First-principles data

Calculations on TcCl4 (Pbca, orthorhombic) with r2SCAN+rVV10 yield a bandgap pressure coefficient αP of -80.3 meV/GPa, a calculated change in band gap per unit volumetric strain of 1.22 eV, a calculated volume deformation potential of the minimum direct band gap of 1.22 eV, a volume dependence of the magnetic moment, ∂ln m/∂ln V of 0.09 and a bulk modulus under hydrostatic loading of 15.2 GPa.
Calculations on Na3Y2MnO6 (C2/m, monoclinic) with r2SCAN+U yield an average electron effective mass of 4.40 m0.
Calculations on Sc6Rh5Zn (Immm, orthorhombic) with DFT-r2SCAN yield an electronic density of states at the Fermi level N(EF) of 0.49 per eV per atom.
Calculations on Ba4Mg3H14 (P-62m) with DFT-r2SCAN yield an E_above_hull of 61 meV atom⁻¹, a cohesive energy of 2.66 eV atom⁻¹ and a crystal density of 3.35 g/cm³.
With DFT-r2SCAN, we obtain for the 155Gd Mössbauer parameters of Gd5C6Cl3 (C2/m, monoclinic) a site-averaged isomer shift δIS (rel. to SmPd3 source) of 0.60 mm/s.
With r2SCAN+rVV10, we obtain for C5H16Cl2MgO9P2 (P-1, triclinic) a C45 of 0.0 GPa, a C46 of 0.9 GPa and a C56 of -0.9 GPa.
With r2SCAN shifted to the HSE06 gap, we obtain for LaInOSe2 (Aem2, orthorhombic) a refractive index at 589 nm for light polarized along a of 3.06, a refractive index along the b axis at 589 nm of 2.97 and a real part of the refractive index for E ∥ c at 589 nm of 2.90.
With r2SCAN+U, we obtain for TlSr3NiO6 (C2/c, monoclinic) an average electron effective mass of 4.20 m0.